Calculated properties

[HSE06+D3(BJ)] O vacancy near the interface of amorphous HfO2 on single-layer WSe2, interface 1, depth 3.2 Å into a-HfO2, 3 hafnium neighbors (remark: one site in one model; the defect moves or rebonds away from this site; this method missed its lab check): +1/0 transition energy above the valence-band top of single-layer WSe2 = 1.70 eV, (+1/0) thermodynamic charge transition level referenced to the conduction-band minimum of monolayer WSe2, positive downward = 0.05 eV, ε(+1/0) − E_VBM, a-HfO2 = 4.05 eV, EC − Et (+1/0, a-HfO2) = 1.51 eV
[CCSD(T)//ωB97X-D3(BJ)] gas-phase dissociative electron attachment e⁻ + Si(OH)(OMe)3 → Si(OMe)3 + OH⁻ (remark: not checked against measurements): thermochemical threshold Eth(0 K) = 4.16 eV
[r²SCAN+rVV10 on rescaled r²SCAN geometries] CoAl (cobalt aluminide) [Pm-3m, cubic], bromine trapped by the cobalt vacancy, Br coordination: 8 Al + 6 Co, vacancy E_f included, Br ref.: HBr with H2 evolved, Co ref.: pure element (remark: not checked against measurements; run without spin, though r2SCAN would give the crystal moments): E_sol (no ZPE) = 6.50 eV, ZPE-corrected solution energy (ZPE from r2SCAN) = 6.50 eV
[PBEsol on r²SCAN geometries] PtAl2 (platinum dialuminide) [Fm-3m, cubic], Fe diffusion via vacancies, replacing aluminum, with an aluminum-site vacancy as its partner (remark: the same calculation in r2SCAN missed its lab check): Q at fixed vacancy concentration = 0.94 eV
[r²SCAN+rVV10] W on Ru(0001)-supported pseudomorphic bilayer Re (one adatom) (remark: the added element's arrangement is assumed): closest Re separation at the energetically most favourable adsorption site = 2.42 Å, Δz from the clean surface's topmost atom, at the most stable binding site = 1.91 Å, Bader charge in the most favourable adsorption site = 0.23 e, abs(μ_spin) on the adatom (Hirshfeld, lowest site) = 0.00 μ_B, energy in the hcp hollow less that in the fcc hollow = -0.310 eV
[r²SCAN on HSE06 geometries] HfSiO4 (hafnium silicate) [I41/amd, tetragonal], B substitutional on Si complexed with a H interstitial defect, charge -1, spin 1/2, about C1 symmetry, nucleus: O with 1 Si at 1.65 Å and 2 Hf at 2.10 to 2.12 Å, 2.61 Å from the atom with the most spin (remark: this charge is never the stable one): CQ(¹⁷O) = -2.30 MHz, net spin within the atom's Voronoi cell = 0.059 electrons
[HSE06] alpha-quartz silica [P3221, trigonal], P substitutional on Si complexed with a P substitutional on Si, net magnetization 1 μB (q = -1), 0 μB (q = -2), metastable geometry for q = -1 (remark: one charge is never the lowest (negative U); such values missed their lab check): energy released on relaxing charge state -1 from the equilibrium geometry of charge state -2 to its own = 1.75 eV, energy released on relaxing charge state -2 from the equilibrium geometry of charge state -1 to its own = 1.85 eV
[r²SCAN molecular dynamics] H-capped Si0.5Ge0.5(100)-(2×1) surface (one H per dimer atom) to which 6.5 O per nm² have been added, recoil ejection of SiO from the surface, kick along the outward normal to the group SiO as a whole with ligands that it shared with its neighbours, which has 2 Si-Si, 1 Si-Ge and 1 O-Si bonds to the surface and whose Si lies 3.56 Å below the highest atom, 1.22 nm² cell at 0 K, one trajectory after a recoil of 11.18 eV: ΔPE at 7.82 fs = 1.53 eV, ΔPE at 16.11 fs = 3.71 eV, ΔPE at 26.53 fs = 5.62 eV, ΔPE at 40.03 fs = 6.53 eV, ΔPE at 55.03 fs = 7.22 eV, ΔPE at 71.53 fs = 7.18 eV
[rev-vdW-DF2] interstitial N in the Cu(110) subsurface, energetically most favourable site 2.15–4.3 Å into the slab, at 1.8 N atoms per square nanometre: vibrational wavenumber of N in the frozen host (lowest of its three modes) = 489 cm^-1, wavenumber ν̃ of the second highest of three localised nitrogen vibrations in a static lattice = 504 cm^-1, N vib. freq. (fixed host, max. of 3 modes) = 507 cm^-1
[DD-PBE0 + transition-state theory with r²SCAN prefactors] interstitial hydrogen in amorphous indium gallium oxide (In:Ga = 2:1), mean over samples (remark: a learned potential made the glass; the activation energy is too high, to judge by measurements): log10 D (cm²/s) at 100 °C, q = +1 = -18.6
[RPBE] NbN [Fm-3m], under a constant hydrostatic pressure of 8 GPa, in tension along [111], other stresses relaxed, stress and strain counted from the hydrostatic state (remark: in r2SCAN the structure is unstable, or nearly so, even before it's strained): tensile Cauchy stress σ at a strain of 45% = 97.1 GPa, tensile Cauchy stress σ at a strain of 47.5% = 98.6 GPa, tensile Cauchy stress σ at a strain of 50% = 99.4 GPa, tensile Cauchy stress σ at a strain of 52.5% = 99.6 GPa, tensile Cauchy stress σ at a strain of 55% = 99.2 GPa, tensile Cauchy stress σ at a strain of 57.5% = 98.0 GPa
[RPBE ΔSCF on r²SCAN+rVV10 geometries] bare Ir(111), surface Ir atom (bonded to 9 Ir, and to O of the adsorbate; 0.1 Å above the adsorbate-free surface's top heavy atom; one of 2 alike) beside the adsorbed product of the step OMe* → H2C=O* + H* (earlier: OMe is adsorbed alone), coverage 0.98 per nm² (remark: the product may have lower forms): binding energy of the Ir 4f7/2 photoemission line (zero at the Fermi level, calibrated using one measured line) = 60.59 eV, XPS chemical shift of Ir 4f7/2 from the substrate component = -0.22 eV
[rev-vdW-DF2] atomic Cl adsorbed on Co/Si-terminated CoSi(100) precovered with 3.2 Me-amd per nm², 1.56 nm² cell, Me-amd: N,N'-dimethylacetamidinate (remark: this method missed its lab check on clean surfaces; the layer rearranges into a lower form than its reference; the clean surface's cell may differ in width): shift in adsorption energy vs. the clean surface (positive if weaker) = -0.18 eV
[r²SCAN+rVV10] pristine rutile SnO2(110) after adsorption of 4.7 HBr/nm², 1.29 nm² surface cell (remark: from a provisional projection; sensitive to the slab's thickness): mean Br-Sn ICOHP for added bromine bonded to 1 Sn = -4.30 eV, average Br–Sn ICOBI of added Br atoms coordinated to 1 Sn = 0.64
[r²SCAN ΔSCF on r²SCAN+rVV10 geometries] clean (110) surface of molybdenum, surface Mo atom (bonded to 10 Mo, and to N of the adsorbate; 0.2 Å above the adsorbate-free surface's top heavy atom; one of 3 alike) beside intact adsorbed Hf(NEt2)4, 0.65 nm⁻² coverage (remark: its lab check passed, but had no case like this): binding energy of the Mo 3d5/2 photoemission line (zero at the Fermi level, calibrated using one measured line) = 227.78 eV, XPS chemical shift of Mo 3d5/2 from the substrate component = -0.11 eV, initial-state contribution to the Mo 3d5/2 core-level shift relative to the substrate peak = 0.01 eV, final-state component of the Mo 3d5/2 CLS (referenced to the substrate line) = -0.12 eV
[r²SCAN on HSE06 geometries] hexagonal La2O3 [P-3m1], Ge on La's site next to interstitial O, charge +2, spin 1/2, about C1 symmetry, nucleus: O with 1 O at 1.32 Å and 5 La at 2.61 to 3.20 Å, 1.32 Å from the atom with the most spin (remark: in a test radical the isotropic part was over 25% off the all-electron value): Fermi contact hyperfine coupling a_iso of ¹⁷O = -48.2 MHz, axial component of the ¹⁷O hyperfine tensor, (A∥ − A_iso)/2 = -61.9 MHz
[HSE06-D3(BJ)//r²SCAN+rVV10] Si(111), with one H on each top Si atom, etch step H(g) → H (on the site's neighbour Si), with none of the surface's bonds parted (the first reaction of H• near the Ge-Si back bond of (*Si)GeH2(OH)), 1.15 nm² cell (remark: its k-points omit Γ, so the gap may be too wide): calculated thin-slab energy gap before the reaction step, taking surface states into account = 1.85 eV, position of the slab's highest filled level prior to reaction, with the vacuum level set to zero = -5.58 eV, position of the slab's lowest empty level prior to reaction, with the vacuum level set to zero = -3.73 eV, calculated Eg of the thin slab with adsorbed products, surface states included = 0.95 eV
[rev-vdW-DF2] 4H-SiC (0001) bearing a single OH on each uppermost Si atom, ordered monolayer of the aminosilane C8H21NSi (O-H* + R-SiMe2(NMe2) → O-SiMe2R* + HNMe2, R = butyl), molecular coverage 2.04 nm⁻², 1 per periodic cell (remark: not checked against measurements; on the hexagonally stacked one of this polytype's two terraces): monolayer formation energy per molecule from the uncoated substrate and the vapor (negative values favorable) = -0.56 eV, areal reaction energy ΔE/A (uncoated surface and gas as reference, ΔE < 0 favorable) = -1.1 eV/nm²
[TASK] V_O–2H complex near the Al2O3/Al0.25Ga0.75N(0001) interface, 0.8 Å inside the a-Al2O3 layer, measured from interface 1 with the Ga-face (0001) of Al0.25Ga0.75N (remark: one site in one model; the same calculation in HSE06 missed its lab check): Et − Ev (+2/0), Al0.25Ga0.75N = 2.00 eV
[r²SCAN+rVV10] wurtzite ZnS with Mg on 33.3% of the cation sites, stress-free, one quasi-random Zn32Mg16S48 cell, uniform polarization reversal through the layered hexagonal structure (remark: this method missed its lab check; real films switch at far lower fields): intrinsic coercive field from max. dE/dP along the path, forward switching = 31.1 MV/cm, intrinsic coercive field from max. dE/dP along the path, backward switching = 31.0 MV/cm
[HSE06 on r²SCAN geometries] GaAs (gallium arsenide) [F-43m, cubic], periodically ordered alloy containing 1 Bi_As per 8 As lattice sites, Ga8As7Bi (F-43m), uncharged cell, pure shear stress on (111) along [11-2], other stresses zero (remark: not checked against measurements; a rough estimate, from a coarse k-mesh; earlier instabilities weren't tested): ideal shear strength (estimated at the r2SCAN peak strain) = 5.43 GPa
[PBE0-D3(BJ)//ωB97X-D3(BJ)] gas-phase dissociative electron attachment e⁻ + Hf(CF3)(NMe2)3 → Hf(NMe2)3 + CF3⁻ (remark: not checked against measurements): thermochemical threshold Eth(0 K) = 2.07 eV
[ωB97M-V//ωB97X-D3(BJ)] gas-phase silylation Sc(Me-amd)3 + SiH4 → Sc(Me-amd)2(SiH3) + HMe-amd, HMe-amd: N,N'-dimethylacetamidine, Me-amd: N,N'-dimethylacetamidinate (remark: not checked against measurements): enthalpy change from reactants to products at 298 K = 174.0 kJ/mol, Gibbs free energy change for the reaction at 100 °C and 1 bar = 144.2 kJ/mol, Gibbs free energy change for the reaction at 200 °C and 1 bar = 135.7 kJ/mol, Gibbs free energy change for the reaction at 300 °C and 1 bar = 127.0 kJ/mol, Gibbs free energy change for the reaction at 400 °C and 1 bar = 118.3 kJ/mol
[ωB97X-D3(BJ)] RuOF4·CH3CH(CH3)OH reactant complex preceding gas-phase protolysis to RuO(CH3CH(CH3)O)F3 + HF, calculated as a singlet: distance between the H and F atoms that become bonded in the reaction = 2.22 Å, H-F Mayer bond order (bond formed by the reaction) = 0.00